First-principles data

BiSeI [P21/m] by r2SCAN+D3(BJ) → a-axis lattice constant 6.814 Å, length of lattice vector b 4.224 Å, length of lattice vector c 7.525 Å, ρ 6.367 g/cm^3, average nearest-neighbor distance 2.951 Å, average distance from I to its 3 nearest neighbors 3.269 Å; vs lab value: BiSeI (Pnma): density = 7.16 g/cm³ (298 K, X-ray)
orthorhombic AgPd3 [Pmm2, No. 25] by GGA-PBEsol → a-axis lattice constant 2.736 Å, length of lattice vector b 4.584 Å, length of lattice vector c 4.806 Å, ρ 11.77 g/cm^3, average nearest-neighbor distance 2.736 Å
tetragonal Ga4Ba [I4/mmm, No. 139] by r²SCAN → a-axis lattice constant 4.571 Å, length of lattice vector c 10.70 Å, ρ 6.180 g/cm^3, average nearest-neighbor distance 2.805 Å; vs lab value: a = 4.555, c = 10.8 Å (BaAl4 type)
AlRhPdZn [Imm2] by GGA-PBEsol → a-axis lattice constant 4.253 Å, length of lattice vector b 4.254 Å, length of lattice vector c 5.941 Å, ρ 9.321 g/cm^3, average nearest-neighbor distance 2.594 Å, average distance from Pd to its 8 nearest neighbors 2.594 Å
HfZrPt2Ga4 [Amm2], at 8 GPa by r²SCAN → a-axis lattice constant 6.278 Å, length of lattice vector b 4.183 Å, length of lattice vector c 9.702 Å, ρ 12.24 g/cm^3, average nearest-neighbor distance 2.555 Å, shortest center-to-vertex distance in the Zr coordination polyhedron 2.779 Å
trigonal IrSF [P3m1, No. 156] by r2SCAN+rVV10 → a-axis lattice constant 3.350 Å, length of lattice vector c 4.696 Å, ρ 8.849 g/cm^3, average nearest-neighbor distance 2.250 Å
orthorhombic MoV3 [Cmcm, No. 63] by r²SCAN → a-axis lattice constant 6.047 Å, length of lattice vector b 8.474 Å, length of lattice vector c 4.307 Å, ρ 7.486 g/cm^3, average nearest-neighbor distance 2.560 Å
orthorhombic InMgLiO3 [Imm2, No. 44] by r²SCAN → a-axis lattice constant 3.097 Å, length of lattice vector b 4.269 Å, length of lattice vector c 9.279 Å, ρ 5.254 g/cm^3, average nearest-neighbor distance 2.128 Å